Task: estimate the r²SCAN result for the (100) surface of In3Ga2Sb5 (space group I-4m2) (9.0 Å film).
Answer: electron affinity (EA) 4.01 eV

Q: What does r2SCAN+rVV10 give for an As substitutional on S (next to 1 Cu and 3 Ti) in CoCu2S8Ti3 (space group R-3m, no. 166) (1 of 16 replaced)?
A: The DOS within ~0.4 eV of E_F is 0.321 states/eV per atom, the spin polarization near the Fermi level is 30.76 %, the total spin magnetic moment of the cell is 1.022 μB and the maximum site-projected spin moment is 0.865 μB.

Task: estimate the MACE-MPA-0 (machine-learned potential) result for Co2Fe4Mn (space group Fmm2, no. 42).
Answer: K_0 175 GPa

Q: What does PBEsol give for an AsCr2(001) slab (space group P4/nmm, no. 129) (thickness t = 6.2 Å) (remark: doubtful)?
A: The specific surface energy is 1.25 J m⁻².

Q: What does HSEsol+SOC give for a neutral Ag interstitial in AgCa2O6Te (space group P1, no. 1) (30-atom simulation cell)?
A: The DOS within ~0.4 eV of E_F is 0.164 states/eV per atom.

Q: What does PET-OMat-S (machine-learned potential) give for a Bi substitutional on Zr in N8Y5Zr3 (space group R-3m, no. 166) (1 of 6 replaced)?
A: The substitutional energy is 5.98 eV.

Task: estimate the MVS result for a Ta2Zr(10-10) slab (space group P63/mmc, no. 194) (thickness t = 9.6 Å).
Answer: DOS within ~0.2 eV of E_F 1.247 states/eV per atom

Q: What does PBEsol give for Al5As4Ga3P4 (space group P1, no. 1)?
A: The E_form is -0.20 eV per atom.